InSnI3 [Cmcm], S substituting for I (site 2 of 2), 1 in 18 | r²SCAN | substitution energy E_sub: 0.80 eV
GaSc2Y3N6 [Cm], C_{N} (next to 2 Ga, 3 Sc and 1 Y), on 1 of 18 sublattice sites | r²SCAN+SOC (remark: doubtful: it includes the strain energy of another functional's geometry) | substitution energy E_sub: 3.17 eV
AlPS3Se [P1], Hg_{Al}, on 1 of 6 sublattice sites | r²SCAN | substitution energy E_sub: 3.47 eV
Pt4SrAs6 [C2/c], Sn_{As} (site 2 of 3), on 1 of 24 sublattice sites | N12 (remark: doubtful: it includes the strain energy of another functional's geometry) | substitution energy E_sub: 0.99 eV
ordered ZnS0.2Te0.8 [Cm], I_{Te} (site 2 of 2), on 1 of 12 sublattice sites | SCAN+rVV10 (remark: doubtful: it includes the strain energy of another functional's geometry) | substitution energy E_sub: 1.24 eV
Ba2ZnNAs [P21/m], Cu substituting for Zn, 1 in 8 | AM05 (remark: doubtful: it includes the strain energy of another functional's geometry) | substitution energy E_sub: 0.83 eV
Fe2B [I4/mcm], Pt_{Fe}, on 1 of 16 sublattice sites | r²SCAN (remark: doubtful: it includes the strain energy of another functional's geometry) | substitution energy E_sub: 0.24 eV
SnAuMg2 [P4/mmm], Ag_{Au}, on 1 of 8 sublattice sites | HSE | substitution energy E_sub: 0.71 eV
TiS2 [I41/amd], Se_{S}, on 1 of 32 sublattice sites | GGA-PBEsol | substitution energy E_sub: 0.35 eV
TiAl3-type Pd3V, Nb_{V}, on 1 of 8 sublattice sites | PET-OMat-S (machine-learned potential) | substitution energy E_sub: -0.59 eV
Y2Ru3CoSi4 [P-4m2], Fe substituting for Co, 1 in 4 | PET-OMat-S (machine-learned potential) | substitution energy E_sub: 0.36 eV
AlZn4Au3Y2 [P-4m2], Ag_{Zn} (site 3 of 3), on 1 of 16 sublattice sites | PET-OMat-S (machine-learned potential) | substitution energy E_sub: 0.49 eV